{"compound": "Mn4Co5Cu3Al4", "space_group": "P-43m", "method": "r2SCAN", "remark": "doubtful: it includes the strain energy of another functional's geometry", "E_mix (ref. MnCo2Al and MnCu2Al, both Fm-3m) [meV/atom]": -2.805}